Computed values

r²SCAN+rVV10 gives Y/P co-substituted anatase TiO$_{2}$ with 1 Y and 1 P on the Ti sublattice per 16 f.u. (lowest arrangement found, stress-free, space group Pm) (remark: not checked against measurements) a mean bond length of Ti of 1.936 Å, a shortest bond of Ti of 1.780 Å, an effective coordination number of Ti of 5.6, a largest displacement of Ti from its ideal site of 0.21 Å, a mean bond length of Y of 2.196 Å and a shortest bond of Y of 2.123 Å.
HSE06 on r²SCAN geometries predicts that a Zn atom (neighbours O at 1.98, 1.98 and 2.00 Å; H at 1.62 Å; nearest metal Zn at 2.71 Å; 1.62 Å from the defect) at an O vacancy with one H 2.9 Å away (charge 0; as H on metal; the missing O was bonded to 3 In; the metals nearest to the vacant site are In at 2.1 Å, In at 2.5 Å, In at 2.6 Å, Ga at 2.7 Å and Ga at 3.1 Å) in amorphous indium gallium zinc oxide with an atomic ratio of In:Ga:Zn = 2:1:3 (remark: not checked against measurements; a learned potential made the glass; the structure isn't a minimum in HSE06; it may ionize in a larger cell; the isotropic part lacks core polarization; this form is never the stable one in HSE06) has an isotropic ⁶⁷Zn hyperfine coupling of 10.1 MHz, a principal ⁶⁷Zn hyperfine value (smallest in size) of 9.3 MHz, a principal ⁶⁷Zn hyperfine value (middle in size) of 9.4 MHz and a principal ⁶⁷Zn hyperfine value (largest in size) of 11.7 MHz.
HSE06 on r²SCAN geometries predicts that an H on metal at an O vacancy holding two H (charge 0) in amorphous In-Ga-Zn oxide (In:Ga:Zn = 4:2:3) (remark: such values missed their lab check, which had only other elements; a learned potential made the glass) has a size of the quadrupole coupling C_Q of ²H (mean over 12 sites) of 0.061 MHz, a size of the quadrupole coupling C_Q of ²H (lowest of 12 sites) of 0.034 MHz, a size of the quadrupole coupling C_Q of ²H (highest of 12 sites) of 0.095 MHz and a scatter (1σ) of the size of the quadrupole coupling C_Q of ²H (over 12 sites) of 0.019 MHz.
r²SCAN+rVV10 predicts that the etch step (*Si)2(*SiCl)SnCl + Cl(g) → Sn-Cl-Si, with the radical bridging the two atoms whose bond has parted (Cl• breaking the Sn-Si back bond, from the Sn side; Sn in place of the reacting Si atom) on Si(100)-(2×1) slab fully Cl-capped at the dimers, one Cl per dimer atom (1.18 nm² cell) (remark: this method missed its lab check on barriers; a barrierless path may exist; its electronic state is in doubt; other bonds change too; semilocal DFT tends to lower or remove radicals' barriers; the saddle may be that of another motion; without the halogen atom's spin-orbit coupling) has a transition-state energy (relative to the separated reactants) of -0.26 eV.
r²SCAN+rVV10//rev-vdW-DF2 gives the conversion of adsorbed NH$_{3}$ to adsorbed NH$_{2}$ plus adsorbed hydrogen on Ru(0001) covered beforehand by 1.3 hfac per nm² (1.59 nm² cell, hfac: hexafluoroacetylacetonate) (remark: the same calculation in rev-vdW-DF2 missed its lab check on clean surfaces' barriers; any barrier to entering the layer is left out) an energy of the transition state relative to the gas-phase reactant of -0.10 eV.
ωB97M-V/SMD//B3LYP-D4 with no outer waters and a literature proton hydration energy gives the dissociation of [Bi(NO$_{3}$)(H$_{2}$O)$_{7}$]²⁺ into [Bi(NO$_{3}$)(OH)(H$_{2}$O)$_{5}$]⁺, H$_{2}$O and H⁺ in water (ligand, in any protonation state: nitrate) (remark: this method missed its lab check; the method's mean absolute error on like measurements is 4.1 log units) a pKa at 25 °C of -1.8 and a standard Gibbs energy of reaction at 25 °C of -10.4 kJ/mol.
r²SCAN+rVV10 predicts that one Ar atom on defective freestanding ML 1H-WSe$_{2}$ (single Se vacancy in the top plane) (at the transition state for passing through) (remark: bonds of the sheet break open; new bonds form within the sheet; within the noise) has an imaginary wavenumber along the path with the sheet held still of 68 cm-1.
PBEsol ΔSCF on r²SCAN+rVV10 geometries gives a surface Mo atom (bonded to 10 Mo, and to O, W and Cl of the adsorbate; level with the adsorbate-free surface's top heavy atom; one of 2 alike) beside intact adsorbed WOCl4 on bare Mo(110) (coverage 0.89 per nm²) (remark: its lab check passed, but had no case like this; partly dissociated, with a bond stretched by over 18%; at best metastable, as a reacted form is lower) a core-level Mo 3d5/2 binding energy (from the Fermi level, calibrated to one measured line) of 227.84 eV and a core-level Mo 3d5/2 binding-energy shift (relative to the substrate's own line) of -0.06 eV.
PBE0-D3(BJ)//ωB97X-D3(BJ) predicts that the gas-phase oxidative addition TaHCp2 + N2H4 → TaH(NH2)2Cp2 (remark: the same calculation in ωB97M-V missed its lab check on activation energies; strong spin-orbit coupling is left out) has a transition-state enthalpy at 298 K (relative to the separated reactants, triplet path, step 2 of 2) of 142.0 kJ/mol.
LDA on r²SCAN+rVV10 geometries gives a free-standing Hf$_{0.5}$Zr$_{0.5}$O$_{2}$ slab (parent phase: tetragonal P42/nmc, orientation: (112), cation layers: 8) (indexed on a 3.6 × 3.6 × 5.2 Å cell, Hf and Zr in alternate planes, with 1 × (O replaced by 2 Cl) on each face per 37 Å² cell) (remark: not checked against measurements; it may have no barrier to the lower form; only metastable) a surface energy (mean of both faces, relative to the crystal and free HCl and H2O at 0 K) of 0.7 J/m², an energy relative to the bulk monoclinic (P21/c) phase and free HCl and H2O at 0 K of 271.5 meV per cation and a magnitude of the difference between its faces' vacuum levels of 0.10 eV.
r²SCAN+rVV10 predicts that initially bare W(110), after adsorbing 7.1 I per nm² (0.85 nm² cell) (remark: from a provisional projection) has a mean I-W ICOHP (added I bonded to 3 W) of -1.84 eV and a mean I-W bond order ICOBI (added I bonded to 3 W) of 0.33.
DD-RSH-CAM predicts that a N-on-O substitution (N$_\text{O}$) in zircon-type ZrSiO$_{4}$ (remark: this method missed its lab check on levels) has an emission width at 300 K (electron capture at charge 0) of 0.78 eV.